Calculated properties

r2SCAN-D4//ωB97X-D3(BJ) run on gas-phase dissociative electron attachment e⁻ + EtCHO → C2H5⁻ + HCO, parent molecule: propanal (remark: not checked against measurements) finished: thermodynamic threshold energy at 0 K = 3.70 eV
r2SCAN+rVV10 run on gadolinium- and fluorine-doped tetragonal ZrO2 (space group P42/nmc) with Gd on 3.12% of the cation sites and F on 1.56% of the anion sites, stress-free, Zr31GdO63F SQS supercell, one configuration finished: cell volume divided by the number of cation sites = 33.82 Å^3